compound & symmetry & case & functional & remark & result \\
\hline
β-Si$_3$N$_4$ (0001) surface without adsorbates & - & F atom (in F3Si; bonded to Si, and to Si of the surface) of reacted SiF4 (split into F3Si (on N and Si) and F (on Si)), areal coverage of 0.67 per square nanometer & r2SCAN ΔSCF on r2SCAN+rVV10 geometries & not checked against measurements; the surface is metastable, as it has a lower form; other products may be lower & F 1s XPS chemical shift referenced to the F atom bonded to Si in the free SiF$_4$ molecule 0.21 eV; F 1s CLS in the initial-state approximation, relative to F bonded to Si in isolated SiF$_4$ molecules 2.45 eV; core-hole screening part of the F 1s CLS relative to F bonded to Si in an isolated SiF$_4$ molecule -2.24 eV \\
ZnTe & F-43m & interstitial Pd, with the pure elements as reservoirs & HSE06 & a lower state may be missing; a hybrid suits this metal reservoir poorly; not checked against measurements & energy of defect formation with the Fermi level at the gap centre 0.50 eV; equilibrium charge state for a mid-gap Fermi level 0.00 e; charge-state +1 formation energy (E$_F$ at the VB maximum) 0.36 eV; charge-state 0 formation energy (E$_F$ at the VB maximum) 0.50 eV \\
Hf(NMe2)4 adsorbed on GaAs(110), with one OH on each top Ga and one H on each top As & - & molecularly adsorbed at 0.74 per nm² & r2SCAN+rVV10 & not checked against measurements; the surface is metastable, as it has a lower form; at best metastable, as a reacted form is lower in r2SCAN+rVV10; a bond of the surface opens & E$_{ad}$ (negative values indicate attraction to the surface) -1.89 eV \\
diamond cubic Si & No. 227 & (Si$_{i}$ + Bi$_{Si}$) complex, total magnetic moment 1 μB for q = +2 and 0 μB for q = +1, metastable configuration at q = +1 & r²SCAN & one charge is never the lowest (negative U); it has rearranged away from the named sites; the pair isn't bound at some charges; such values missed their lab check & E(q = +2, R$_{eq}$ of q = +1) − E(q = +2, R$_{eq}$ of q = +2) 0.26 eV; Huang–Rhys factor in charge state +2, starting from the geometry of charge state +1 15; effective phonon energy ħΩ in charge state +2, along the +2/+1 configuration coordinate 17 meV; E(q = +1, R$_{eq}$ of q = +2) − E(q = +1, R$_{eq}$ of q = +1) 0.17 eV; Huang–Rhys factor in charge state +1, starting from the geometry of charge state +2 12; effective phonon energy ħΩ in charge state +1, along the +2/+1 configuration coordinate 14 meV \\
reaction Rh(CH2CHCHCH2)(Cp)* → Rh(Cp)* + CH2CHCHCH2* on Rh(111) precovered with 7.6 CO per nm² & - & lateral cell area: 1.57 nm² & harmonic transition-state theory on optB88-vdW//rev-vdW-DF2 & the same calculation in rev-vdW-DF2 missed its lab check on clean surfaces' barriers; a lower path may have been missed; DFT didn't follow the whole path; may be too fast, as any rise to the separated fragments isn't counted & log10 of the reactive sticking probability at 300 °C, assuming no blocking by the layer 0.0 \\
amorphous phase of In-Ga-Zn-O with 2:1:1 cation stoichiometry & - & O atom (bonded to 2 In and 1 Ga; 2.61 Å from the defect) at an O vacancy with one H 2.6 Å away (charge -1; as H on metal; the missing O was bonded to 1 In, 1 Ga and 2 Zn; the metals nearest to the vacant site are Ga at 1.6 Å, In at 1.7 Å, Zn at 2.2 Å, Zn at 2.3 Å and Zn at 3.6 Å) & r²SCAN & such values missed their lab check; a learned potential made the glass; metals trap two of the electrons, and in HSE06 such forms are almost never as stable as charge +1 & ¹⁷O QCC (C_Q) 2.79 MHz; electric-field-gradient (EFG) asymmetry η 0.49 \\
HfO2 & Pca21 & Si on Hf's site next to interstitial O, charge +1, spin 1/2, about C1 symmetry, nucleus: O with 1 Si at 1.89 Å and 2 Hf at 2.09 to 2.17 Å, 2.39 Å from the atom with the most spin & DD-PBE0 on HSE06 geometries & the electron may be partly the host's own & ¹⁷O isotropic hyperfine coupling constant -4.66 MHz; uniaxial hyperfine constant b of the oxygen-17 nucleus (A∥ = a + 2b) -8.19 MHz; quadrupolar coupling constant χ of oxygen-17 -3.39 MHz; integrated spin magnetization in the atom's Voronoi volume 0.045 electrons \\
hydrated F⁻ cleaving the Si-Si bond of SiH$_3$-SiH$_3$, a cluster model of silicon & - & 6 additional explicit water molecules, 1 M etchant, associative mechanism & ωB97M-V/C-PCM//B3LYP-D4 & this method missed its lab check; in ωB97M-V/SMD it lies below a neighboring minimum, so is no barrier from that side & TS4 Gibbs energy ΔG referenced to the separate reactants at 25 °C (transfer of hydrogen) 71.4 kJ mol⁻¹ \\
Ge on Zr's site in amorphous Zr41Si11N48 & - & mean over sites & r²SCAN & a learned potential made the glass & atoms-in-molecules (AIM) charge on Ge 1.55 e; Ge Bader volume 11.3 Å3; m_Ge 0 μ_B; d$_{min}$(Ge–X), X = any neighbouring atom 1.89 Å \\
TiN(001)/m-ZrO$_2$(010)/TiN(001) stack & - & Ti atom (bonded to 5 N at 2.02 to 2.19 Å and 1 Cl at 2.54 Å; bonded to the added Cl; in the electrode's outer plane) at Cl on O's site (2.3 Å into the monoclinic ZrO2(010) from the electrode's outer plane) in a stack & r2SCAN ΔSCF & atoms' shifts narrowly missed their lab check; one small model of the interface; the stack has a lower, rebuilt form; includes a wider rearrangement of the stack; the stack's own moments are left out & Ti 2p3/2 core-electron binding energy (CEBE) from the Fermi level, with one-line calibration to experiment 454.95 eV; Ti 2p XPS chemical shift from the mean line of the electrode interior in the defect-free stack -0.17 eV \\
gas-phase electron-impact dissociative ionization CoBr(CO)$_3$ + e⁻ → CO⁺ + CoBr(CO)$_2$ + 2e⁻ & - & - & CCSD(T)//ωB97X-D3(BJ) & not checked against measurements; some of this molecule's thresholds have a large triples correction; a ground state's spin is unsure & thermochemical threshold E$_{th}$(0 K) 15.07 eV \\
homogeneous gas reaction in which Sn(CH$_3$)$_3$Cl and Al(CH$_3$)$_3$ swap ligands to yield Sn(CH$_3$)$_4$ and Al(CH$_3$)$_2$Cl & - & - & transition-state theory with Eckart tunneling on ωB97M-V//ωB97X-D3(BJ) & not checked against measurements & log10 P$_{rxn}$ (per collision, T = 100 °C, high-pressure limit) -8.3; log10 P$_{rxn}$ (per collision, T = 200 °C, high-pressure limit) -7.8; log10 P$_{rxn}$ (per collision, T = 300 °C, high-pressure limit) -7.5; log10 P$_{rxn}$ (per collision, T = 400 °C, high-pressure limit) -7.2 \\
IrSi & No. 62 & freestanding 1.66 nm thick membrane with (101) surface orientation, made, 24-atomic-layer slab, Ir-terminated on both sides, unrelaxed spacing of 0.21 Å to the subsurface Si layer & RPBE on rescaled r2SCAN geometries & functionals differ widely on its moments & maximum atomic magnetic moment 0.00 μ_B \\
ordered AlSb$_{0.5}$As$_{0.5}$ & No. 115 & Na$_{Al}$ defect, ordered phase of the alloy & r2SCAN+rVV10 with HSE06 band edges & a further charge may be stable & highest stable charge state -1 e; lowest value of q among the stable charge states -2 e \\
amorphous Ga-Zn mixed oxide with a molar Ga-to-Zn ratio of 2:1 & - & Ga atom (neighbours O at 1.84, 1.87 and 1.87 Å; H at 1.56 Å; nearest metal Zn at 3.08 Å; 1.56 Å from the defect) at an O vacancy holding one H (charge +1; as H on metal; the missing O was bonded to 2 Ga and 1 Zn; nearest metals Ga at 1.8 Å, Zn at 2.1 Å, Ga at 2.7 Å, Ga at 3.6 Å and Ga at 3.6 Å) & HSE06 ΔSCF on r2SCAN geometries & not checked against measurements; a learned potential made the glass; without the cell's charged background, about 0.2 eV higher per unit of positive charge & core-electron binding energy shift ΔCEBE of Ga 2p from the Ga mean in the defect-free film -0.21 eV \\
amorphous Ga-Zn mixed oxide with a molar Ga-to-Zn ratio of 5:1 & - & Ga atom (bonded to 4 O; to 5 O without the defect; 2.23 Å from the defect) at an O vacancy (charge +2; the missing O was bonded to 3 Ga; nearest metals Ga at 1.6 Å, Ga at 2.2 Å, Ga at 2.6 Å, Ga at 3.3 Å and Ga at 3.4 Å) & r²SCAN & not checked against measurements; a learned potential made the glass; includes a lasting rearrangement of the glass; without the cell's charged background, about 0.2 eV higher per unit of positive charge; with the core hole its sign may differ & Ga 1s BE shift (initial state only) vs. mean Ga BE of the defect-free film 0.12 eV; initial-state ΔBE(Ga 1s) vs. the same atom without the defect 0.09 eV \\
amorphous phase of In-Ga-Zn-O with 1:2:1 cation stoichiometry & - & Ga atom (bonded to 4 O at 1.83 to 1.85 Å), undefected host, quenched structure no. 5 & r²SCAN & such values missed their lab check; a learned potential made the glass; the sign means little, as η is near 1 & NQCC C_Q for Ga-71 11.9 MHz; electric-field-gradient (EFG) asymmetry η 0.91 \\
amorphous Ga-Zn oxide (Ga:Zn = 1:1) & - & O atom (bonded to 1 Ga and 3 Zn; 3.18 Å from the defect) at an O vacancy holding one H (charge +1; as H on metal; the missing O was bonded to 3 Ga; nearest metals Ga at 1.9 Å, Ga at 2.4 Å, Ga at 2.8 Å, Zn at 2.9 Å and Zn at 3.4 Å) & LAK on r2SCAN geometries & such values missed their lab check; a learned potential made the glass & ¹⁷O QCC (C_Q) 3.92 MHz \\
Ge(110), with one H on each top Ge atom & - & etch step (*Ge)(*GeH)2Ge(OCH3) + HCl(g) → (*Ge)(*GeH)GeCl(OCH3) + *GeH2 (HCl breaking the Ge-Ge chain bond), 1.36 nm² cell & rev-vdW-DF2//r2SCAN+rVV10 & r2SCAN+rVV10 missed its lab check on barriers & E$_a$ (from the adsorbed state) 1.71 eV; TS energy relative to isolated reactants 1.36 eV; E$_a$ (reverse) 0.80 eV \\
amorphous phase of In-Ga-Zn-O with 1:1:4 cation stoichiometry & - & Ga atom (neighbours O at 1.89, 1.90, 1.94, 1.98 and 2.08 Å; nearest metal Zn at 3.20 Å; 2.57 Å from the defect) at interstitial H (charge +1; as a hydroxyl; nearest metals Zn at 2.3 Å, Ga at 2.4 Å, Zn at 2.5 Å, Ga at 2.6 Å and Zn at 3.1 Å) & LAK on r2SCAN geometries & such values missed their lab check; a learned potential made the glass; includes a lasting rearrangement of the glass; the sign means little, as η is near 1 & NQCC C_Q for Ga-71 -7.7 MHz; electric-field-gradient (EFG) asymmetry η 0.91 \\
free-standing (101) slab of tetragonal (P42/nmc) ZrO$_2$ with 6 cation layers & - & bare surfaces, (hkl) referred to 3.6 × 3.6 × 5.2 Å, 1 Y-for-Zr substitution and 1 H interstitial per 45 Å² cell, dopants in the outermost cation layer & one-shot HSE06 on r2SCAN+rVV10 orbitals and geometries & not checked against measurements & incorporation energy of Y from bixbyite Y$_2$O$_3$ and H$_2$O, with monoclinic ZrO$_2$ as by-product -1.708 eV per Y \\
non-polar orthorhombic HfO$_2$ (space group Pbcn) doped with 6.25 cat.% Y and charge-balanced by oxygen vacancies on 1.56% of oxygen sites & - & in-plane cell vectors of the polar phase's (001) plane scaled by -3% biaxial strain, own orientation of lowest energy, one special quasi-random Hf$_{30}$Y$_2$O$_{63}$ cell & r²SCAN & not checked against measurements & smallest pseudocubic lattice constant 4.894 Å; intermediate pseudo-cubic cell parameter 5.103 Å; largest of the three pseudocubic cell lengths 5.803 Å \\
corundum (Al$_2$O$_3$) & - & (Ga$_{Al}$ + Cl$_{O}$) complex, charge 0, spin 1/2, about C1 symmetry, nucleus: Ga with 3 O at 1.90 to 2.03 Å and 1 Cl at 2.43 Å, part of the defect and with the most spin & HSE06 & this charge is never the stable one; the isotropic part lacks core polarization & isotropic hyperfine parameter a(⁶⁹Ga) 8755 MHz; ⁶⁹Ga anisotropic hyperfine parameter b (A∥ = a + 2b) 6.28 MHz \\
a-In$_2$O$_3$ & - & In atom (with a share of the trapped electrons; neighbours O at 2.15, 2.20, 2.20, 2.27 and 2.37 Å; nearest metal In at 2.82 Å; 2.1 Å from the defect) at an O vacancy with one H 2.6 Å away (charge -1; as H on metal; the missing O was bonded to 4 In; the metals nearest to the vacant site are In at 1.8 Å, In at 2.1 Å, In at 2.3 Å, In at 3.0 Å and In at 3.9 Å) & LAK on r2SCAN geometries & such values missed their lab check, which had only other elements; a learned potential made the glass; it may ionize in a larger cell; metals trap two of the electrons, and in HSE06 such forms are almost never as stable as charge +1; the sign means little, as η is near 1 & ¹¹⁵In nuclear quadrupole coupling constant (C_Q) -90 MHz; electric-field-gradient (EFG) asymmetry η 0.86 \\
ZrO$_2$ (polar orthorhombic Pca2₁) doped with Ga on 6.25% of the cation sublattice and charge-balanced by vacancies on 1.56% of O sites & - & +2% biaxially strained (001) film, disorder represented by a single Zr$_{30}$Ga$_2$O$_{63}$ SQS, concerted polarization flip via Pbcm as the oxygens pass between cations from one side of their plane to the other & r2SCAN+rVV10 & not checked against measurements & ferroelectric switching energy barrier 149.1 meV per formula unit; energy of the switched state referenced to the as-built state, dopants staying on the same sites 8.5 meV per formula unit; P$_s$ = ΔP/2 along the c axis 74.8 μC/cm² \\
Si-doped zinc-blende ZnO (2.08% of cation sites) with 2.08% compensating cation vacancies & - & zero pressure, one Zn$_{46}$SiO$_{48}$ SQS & GGA-PBEsol & not checked against measurements & energy referenced to the wurtzite polymorph 15.7 meV per formula unit \\
a-Ta$_2$O$_5$ with OH coverage of 4.7 nm⁻² & - & Cl atom (no bond to the surface; accepting 3 H bonds from O) of reacted SiMe3Cl (split into C3H9Si (on O) and Cl (with no bond to the surface)), areal coverage of 0.79 per square nanometer & r2SCAN ΔSCF on r2SCAN+rVV10 geometries & its lab check passed, but had no case like this; one small patch, and a learned potential made the glass; the surface is metastable, as it has a lower form; other products may be lower & E$_B$(Cl 2p3/2) (adsorbate-free surface E$_{vac}$ = 0, calibrated to one experimental line) 202.03 eV \\
antipolar Pbca ZrO$_2$ co-doped with 3.12% Al on the cation sublattice and 1.56% Cl on the anion sublattice & - & zero pressure, one Zr$_{31}$AlO$_{63}$Cl SQS & r2SCAN+rVV10 & - & CN_eff(Al) 4.2; mean bond length of aluminum atoms 1.855 Å; CN_eff(Zr) 6.7; mean bond length of zirconium atoms 2.149 Å; CN_eff(O) 3.4; mean bond length of oxygen atoms 2.135 Å \\
zinc-blende BN & - & (O$_{N}$ + C$_{B}$) complex, charge -1, spin 1/2, about Cs symmetry, nucleus: N with 3 B at 1.48 to 1.49 Å, 2.32 Å from the atom with the most spin & r2SCAN on HSE06 geometries & - & ¹⁴N quadrupole coupling constant e²qQ/h -2.61 MHz; integrated spin magnetization in the atom's Voronoi volume 0.076 electrons \\
the reactant complex of the gas-phase abstraction Ni(Me-amd)2 + H → Ni(CH3NC(CH3)NCH2)(Me-amd) + H2 & - & doublet; Me-amd: N,N'-dimethylacetamidinate & PW6B95-D3(BJ)//ωB97X-D3(BJ) & not checked against measurements & enthalpy change from the free reactants at 298 K -101.3 kJ mol⁻¹ \\
α-quartz SiO2 & P3221 & B on Si's site next to interstitial Cu, net spin 1 μB at charge -1 and 0 μB at charge -2, in a metastable form at charge -2 & HSE06 & one charge is never the lowest (negative U) & trap level E$_t$ − E$_v$ (−/2−) 6.52 eV; trap depth E$_c$ − E$_t$ (−/2−) 1.31 eV \\
interstitial O in amorphous Ga-Zn-O with an Ga/Zn atomic ratio of 1/2 & - & site hosting a peroxide anion at net defect charge 0, cation–O distances 1.86 Å (Ga) and 2.09 Å (Zn) for one atom, 1.91 and 2.12 Å (both Zn) for the other, electron chemical potential at the CBM, ½O$_2$ reference state & HISS & a learned potential made the glass; not checked against measurements, and a related check on crystals missed; a single hole may be bound too weakly; one site in one model; includes a lasting rearrangement of the glass; a lower form of another sort isn't counted & defect formation energy E^f[X^q] for q = -1 -0.17 eV \\